Calculated properties

When a chromium atom occupying a niobium lattice site in WC-type NbN (P-6m2) (substituted fraction x = 1/18) is calculated with r2SCAN meta-GGA, the a-axis length is 2.942 Å, the lattice parameter c is 2.860 Å, the average nearest-neighbor distance at the 6-coordinate dopant site is 2.182 Å and the relative change in volume per atom is -1.319 %.
When BaSeS (Cmcm) is calculated with optB86b-vdW, the CBM effective mass is 0.53 m_e.
We ran r2SCAN+SOC on Pt4AuCu(1 1 0) (P4/mmm) (film 3.9 angstroms in thickness) and found that its surface energy γ is 1.94 J/m².
When the (100) surface of Ru2O5 (C2/m) (7.7 Å film) is calculated with r2SCAN meta-GGA, the surface energy γ is 0.80 J/m².
We ran r2SCAN meta-GGA on SrCaScAgTe4 (P2/m) (remark: doubtful: the cell and its end members may not have kept one structure) and found that its enthalpy of mixing ΔH_mix from the P2/m end members Ca2ScAgTe4 and Sr2ScAgTe4 is -14.23 meV atom⁻¹.
We ran DFT (PBEsol) on Na2ZrGe2SO6 (P-1) (middle one of the dopant pairs) and found that its pair association energy (negative favors association) is -0.580 eV.
We ran PET-MAD-S 1.6 (machine-learned potential) on Ba3NF3 (P2_1/m) and found that its incompressibility is 46 GPa.
We ran DFT (PBEsol) on Ru substituting for Co (next to 6 Co, 3 Fe and 3 Ni) in FeCoNi3 (P3m1) (25% Ru) and found that its a-axis length is 2.483 Å, its lattice parameter c is 20.07 Å, its average nearest-neighbor distance at the 12-coordinate dopant site is 2.505 Å and its relative change in volume per atom is 1.795 %.
We ran DFT (PBEsol) on a neutral Co-on-Ti antisite in TiCrCo2 (P4/mmm) (32-atom cell) and found that its mean density of states in a window of roughly ±0.4 eV centred on E_F is 0.867 states/eV per atom, its spin polarisation near the Fermi level is 41.39 %, its total magnetic moment per cell is 33.78 μ_B and its largest on-site spin moment is 2.120 μ_B.
When a mercury atom occupying a thallium lattice site in Cs2TlAs (P2_1/m) (dopant: Hg, 25%) is calculated with WC (remark: doubtful), the total magnetic moment per cell is 0.334 μ_B and the largest on-site spin moment is 0.035 μ_B.
When a neutral antimony vacancy (site 1 of 3) in Y6AsSb5 (C2/m) (vs. pure elements, 36 atoms/cell) is calculated with DFT (PBEsol), the formation energy is 3.06 eV.
We ran vdW-DF2 on the (010) surface of Ir2S3 (Pbcn) (6.0 Å film) (remark: doubtful: it includes the strain energy of another functional's geometry) and found that its surface energy γ is 1.10 J/m².
When Na substituting for Zr in ZrAgZn2 (P4/mmm) (1 in 8) is calculated with r2SCAN meta-GGA, the a-axis length is 3.160 Å, the lattice parameter c is 6.792 Å, the average nearest-neighbor distance at the 14-coordinate dopant site is 3.057 Å and the relative change in volume per atom is 0.387 %.
We ran r2SCAN meta-GGA on Ca2NiWO6(0 1 0) (P2_1/c) (film 11.0 angstroms in thickness) and found that its surface energy γ is 1.47 J/m².
We ran DFT (PBEsol) on Au4Ag3In2(1 0 0) (C2/m) (film 8.8 angstroms in thickness) and found that its surface energy γ is 1.00 J/m².
We ran DFT (PBEsol) on a cobalt atom occupying a manganese lattice site (next to 12 Mn) in Mn7Fe (Fm-3m) (substituted fraction x = 1/28) (remark: doubtful) and found that its total magnetic moment per cell is 1.326 μ_B.
When MnAl(1 0 1) (I4_1/amd) (film 9.9 angstroms in thickness) is calculated with DFT (PBEsol), the mean nearest-neighbour (NN) spacing is 2.550 Å, the separation of the film's two opposite outermost atomic planes is 8.919 Å and the minimum nearest-neighbour distance is 2.528 Å.
When ZrTa3C4 (Pmmm) is calculated with HSE06 hybrid DFT, the mean density of states in a window of roughly ±0.4 eV centred on E_F is 0.278 states/eV per atom.
We ran HSE06+D3(BJ) on Hf3TiSe5Te3 (P3m1) and found that its incompressibility is 40 GPa.
We ran r2SCAN+D3(BJ) on Sb substituting for Te in HfTiSe3Te (P3m1) (1 in 4) and found that its mean density of states in a window of roughly ±0.4 eV centred on E_F is 0.368 states/eV per atom.
We ran DFT-LDA on a neutral H interstitial in TiV5Sb2 (P-4m2) (32-atom cell, from the pure elements) (remark: doubtful: it includes the strain energy of another functional's geometry) and found that its formation energy is -0.95 eV.
We ran DFT (PBEsol) on CoAu2CuSn4(11-20) (P3m1) (film 10.3 angstroms in thickness) and found that its surface energy γ is 1.01 J/m².
We ran r2SCAN+rVV10 on Mo2GeSi3(1 1 0) (P4mm) (film 9.1 angstroms in thickness) (remark: doubtful: it includes the strain energy of another functional's geometry) and found that its surface energy γ is 2.40 J/m².
When ScPd7Ga2(1 0 0) (I4/mmm) (film 4.0 angstroms in thickness) is calculated with HISS (remark: doubtful: it includes the strain energy of another functional's geometry), the surface energy γ is 1.49 J/m².
We ran LDA (VWN) on TaNb4Cu4Si4 (I4/m) and found that its mean density of states in a window of roughly ±0.4 eV centred on E_F is 0.333 states/eV per atom.
We ran HSE06 hybrid DFT on Sc3HfC2Sb2(11-20) (P3m1) (film 5.1 angstroms in thickness) and found that its mean density of states in a window of roughly ±0.2 eV centred on E_F is 0.315 states/eV per atom.
We ran PET-OMat-S (machine-learned potential) on Ta3S4 (P6_3/m) (remark: without LO-TO splitting) and found that its highest-frequency Γ mode without LO–TO splitting is 394 1/cm.
We ran r2SCAN+rVV10 on CsTaAsPO8 (Cm) (remark: doubtful: the cell and its end members may not have kept one structure) and found that its enthalpy of mixing ΔH_mix from the C2/m end members CsTaP2O8 and CsTaAs2O8 is 4.073 meV atom⁻¹.
When MgLa2Zn3Al4 (P-4m2) is calculated with HSE06 hybrid DFT, the mean density of states in a window of roughly ±0.4 eV centred on E_F is 0.268 states/eV per atom.
We ran DFT (PBEsol) on Pt2GeSi(1 0 0) (Pmc2_1) (film 9.1 angstroms in thickness) and found that its surface energy γ is 1.51 J/m².
We ran r2SCAN meta-GGA on a neutral arsenic vacancy in Ga4NPAs2 (Amm2) (periodic cell with 32 atoms) and found that its average outward relaxation of the first-neighbor shell around the defect is -0.257 Å and its largest displacement magnitude among host-lattice atoms is 0.658 Å.
We ran MACE-MPA-0 (machine-learned potential) on an iodine atom occupying a tellurium lattice site (site 1 of 3) in Zn7S4Te3 (R3m) (substituted fraction x = 1/9) and found that its ΔE_sub is 0.09 eV.